Simulation summary

Formula & Symmetry & Method & Result \\
\hline
Sc5Ni2Ru & I4/mcm & r2SCAN & atomic volume 18.4 Å3/atom \\
potassium hydrogen fluoride & R3̄m & r2SCAN & theoretical energy band gap 7.37 eV \\
CsK₂CdBr₅ & I4/mcm & r2SCAN+rVV10 & energy offset between the first and second valence bands 0.07 eV \\
C₈H₁₅NO₆ & P2₁ & r2SCAN+rVV10 & me* (4° from a*) 6.3 m_0; effective mass mn* for electrons 4° away from the c axis 17 m_0; b-axis electron effective mass 50 m_0 \\
TiPd₅Cu₂ & I4/mmm & r2SCAN & formation energy per atom -0.40 eV per atom \\
calcite-type ytterbium orthoborate & - & r2SCAN & formation energy per atom -3.12 eV per atom \\
ZrPt₅ & Cmmm & r2SCAN & (ρλ)_max (worst transport axis) 15.1 ×10⁻¹⁶ Ω m² \\
Ti₅MoBi₂ & I4/mmm & r2SCAN & number of electrons in occupied 3d states per Ti atom 3.0; occupied Ti 3d band center relative to the Fermi level -1.38 eV; number of electrons in occupied 4d states per Mo atom 5.5; occupied Mo 4d band center relative to the Fermi level -1.85 eV; number of electrons in occupied 6s states per Bi atom 1.6; occupied Bi 6s band center relative to the Fermi level -12.03 eV \\
NiIrPt & P4/nmm & r2SCAN & Vzz(Ni) 3.05 ×10²¹ V/m²; asymmetry parameter η of the Ni EFG tensor 0.00; magnitude of CQ(Ni) 12.0 MHz; max. NQR freq. (Ni) 5.98 MHz \\
In₃(BF₄)₂ & R3̄m & r2SCAN & real part of the dielectric function at 633 nm 2.8; imaginary dielectric function ε2(633 nm) 3.3 \\
Ti4O3F9 & C2 & r2SCAN+U & μ0M 0.054 T \\
YbNi₂Ge & P6₃/mmc & r2SCAN & (ρλ)_max (worst transport axis) 12.5 ×10⁻¹⁶ Ω m² \\
Sr₃Au₈Al₃ & C2/m & r2SCAN & 450 nm reflectance 58 %; 550 nm reflectance 60 %; 633 nm reflectance 65 %; 650 nm reflectance 66 % \\
Ga₂V₂O₇ & C2/c & r2SCAN+U & electron DOS mass mde 4.2 m_0; NC (300 K) 2.2e+20 cm^-3; energy offset of the next same-spin conduction band 0.00 eV; opposite-spin CB edge relative to the overall CB minimum 0.90 eV; mh 4.1 m_0; m*_DOS,h 2.6 m_0 \\
Ir5Pt & Cmmm & r2SCAN & real part of the dielectric function at 633 nm -24; imaginary dielectric function ε2(633 nm) 35 \\
C6H6BIO2 & P-1 & r2SCAN+rVV10 shifted to the HSE06 gap & refractive index n at 42° from [100] (λ = 589 nm) 1.60; principal refractive index at 589 nm (axis inclined 40° to c) 1.91; n (λ = 589 nm, E at 47° to b) 2.07 \\